crystal  system  method  remark  core-level Cu 2p3/2 binding energy (from the Fermi level, calibrated to one measured line) [eV]  core-level Cu 2p3/2 binding-energy shift (relative to the substrate's own line) [eV]  initial-state part of the Cu 2p3/2 shift (relative to the substrate's own line) [eV]  final-state (screening) part of the Cu 2p3/2 shift (relative to the substrate's own line) [eV]
adsorbate-free Cu(110)  surface Cu atom (bonded to 7 Cu, and to Al of the adsorbate; level with the adsorbate-free surface's top heavy atom; one of 2 alike) beside the adsorbed product of the step AlMe3 → AlMe2* + Me*, adsorption density 0.93 nm⁻²  r²SCAN ΔSCF on r²SCAN+rVV10 geometries  its lab check passed, but had no case like this; the product may have lower forms  932.61  -0.19  -0.44  0.25